Calculated properties

formula & system & theory & remark & result \\
\hline
gas-phase reaction SiCl3(NHtBu) → SiCl3(NH2) + Me2C=CH2 & - & r²SCAN-D4//PBE0-D3(BJ) & not checked against measurements & single-step barrier height in enthalpy at 298 K 240.8 kJ/mol \\
gas-phase reaction AlH2(NH2) → AlH + NH3 & - & r²SCAN-D4//PBE0-D3(BJ) & not checked against measurements; the program warned about an electronic state & single-step barrier height in enthalpy at 298 K 281.0 kJ/mol \\
gas-phase reaction Al(acac)3 + HF → AlF(acac)2 + Hacac & acac: acetylacetonato & PBE0-D3(BJ) & not checked against measurements; the barrier from the reactants' complex may be much higher & one-step activation enthalpy at 298 K relative to the separated reactants 105.8 kJ/mol; ΔS^‡ of the elementary step at 298 K and 1 bar, vs. separated reactants -130 J/(mol K) \\
the gas-phase reaction TiCp(OMe)3 + H2 → TiCpH(OMe)2 + MeOH & - & CCSD(T)//PBE0-D3(BJ) & not checked against measurements & one-step activation enthalpy at 298 K relative to the separated reactants 146.9 kJ/mol \\